Simulation summary

SrGa2H2 (space group P-3m1) by DFT-HSE06 => ΔHf -0.46 eV/atom
Ba2IrCu (space group R3m) by optPBE-vdW => ΔHf -0.24 eV/atom
Cd3HgSSe2Te (space group Cm) by LAK (remark: doubtful: it includes the strain energy of another functional's geometry) => ΔHf -0.59 eV/atom
Zr3Nb3Ir2 (space group Pmm2) by DFT-PBEsol => ΔHf -0.43 eV/atom
TiRu2RhAl2 (space group Cmmm) by optB86b-vdW (remark: doubtful: it includes the strain energy of another functional's geometry) => ΔHf -0.83 eV/atom
SrZn2GaGe (space group Imm2) by PET-MAD-S 1.6 (machine-learned potential) => ΔHf -0.44 eV/atom
CdHgSSe (space group R3m) by DFT-PBEsol => ΔHf -0.39 eV/atom
Sc2Zr2Ag (space group I4/mmm) by BEEF-vdW => ΔHf -0.09 eV/atom
Cu6MgAl (space group P-6m2) by DFT (LDA) (remark: doubtful: it includes the strain energy of another functional's geometry) => ΔHf -0.13 eV/atom
TlSbF4 (space group C2) by SevenNet-l3i5 (machine-learned potential) (remark: doubtful: it relaxed to a cell whose proportions differ from the given one's by over 8%) => ΔHf -2.24 eV/atom
Ge2SnTe3S (space group Cm) by DFT-r2SCAN => ΔHf -0.10 eV/atom
ordered Mg0.5Cd0.5S (space group R3m) by PBEsol+D3(BJ) => ΔHf -1.10 eV/atom